DFT results

Crystal & Symmetry & System & Functional & Density of states within about 0.2 eV of the Fermi energy [states/eV per atom] & avg. Fermi velocity v_F [10⁵ m/s] \\
\hline
V3Ru & Fm-3m & - & DFT (PBEsol) & 0.554 & 4.964 \\
orthorhombic Cd₃In & Immm, no. 71 & -1.6% [100] uniaxial strain & r2SCAN meta-GGA & 0.297 & 12.98 \\